Calculated properties

Task: estimate the r²SCAN+rVV10 result for C15H10BrClO3 (P-1).
Answer: electrons per atom (filled shells, Br 4p) 5.0, band centre from the valence band top (filled shells, Br 4p) -2.00 eV, electrons per atom (filled shells, Cl 3p) 5.1 and band centre from the valence band top (filled shells, Cl 3p) -2.93 eV

Q: What does r²SCAN+rVV10 give for intermetallic BaSr₂Ir (Cmcm)?
A: The electrons per atom (filled shells, Ba 5p) is 6.0, the band centre from the Fermi level (filled shells, Ba 5p) is -13.88 eV, the electrons per atom (filled shells, Ir 5d) is 8.9 and the band centre from the Fermi level (filled shells, Ir 5d) is -1.77 eV.

Q: What does r2SCAN meta-GGA give for intermetallic LiPtBe₄ (F4̄3m)?
A: The electrons per atom (filled shells, Pt 5d) is 8.8 and the band centre from the Fermi level (filled shells, Pt 5d) is -3.66 eV.

Task: estimate the r²SCAN+U+rVV10 result for the rubidium manganese indium bromide Rb₃MnIn₃Br₈ (R3̄m).
Answer: electrons per atom (filled shells, In 5p) 0.8, electrons per atom (filled shells, Br 4p) 5.6 and band centre from the valence band top (filled shells, Br 4p) -2.18 eV